[r2SCAN] WSeS, two-dimensional crystal (remark: doubtful: it includes the strain energy of another functional's geometry): ΔE_mix vs. isostructural 2D WSe2 and 2D WS2 = -0.671 meV/atom